a free-standing (110) film of 5 cation layers cut from polar orthorhombic (Pca21) ZrO2, polar axis c, bare by HSE06 on r2SCAN+rVV10 geometries (remark: not checked against measurements; the k-mesh can miss a band edge) -> bulk-based electron affinity of the surface with the higher vacuum level 1.41 eV, electron affinity measured from the bulk EC to the lower of the two surface vacuum levels 1.28 eV
a free-standing (100) film of 6 cation layers cut from polar orthorhombic (Pca21) HfO2, polar axis c, with 2 × (O replaced by NH) on each face per 25 Å² cell by HSE06 on r2SCAN+rVV10 geometries (remark: not checked against measurements; sensitive to the arrangement of H; the k-mesh can miss a band edge) -> average bulk-based EA of the two surfaces 0.41 eV
unsupported ultrathin film of rutile-phase TiO2 (P42/mnm) consisting of 10 cation planes parallel to (001), 2×2 in-plane cell, uptake of 4 H2O per face per 84 Å² by r2SCAN+rVV10 (remark: not checked against measurements; sensitive to the arrangement of H; the k-mesh can miss a band edge) -> average bulk-based EA of the two surfaces 4.38 eV
a free-standing (001) film of 6 cation layers cut from non-polar orthorhombic (Pbcn) Hf0.5Zr0.5O2, indexed on a 5.0 × 5.7 × 5.2 Å cell, Hf and Zr in alternate planes, bare by HSE06 on r2SCAN+rVV10 geometries (remark: not checked against measurements; the k-mesh can miss a band edge) -> average bulk-based EA of the two surfaces 2.03 eV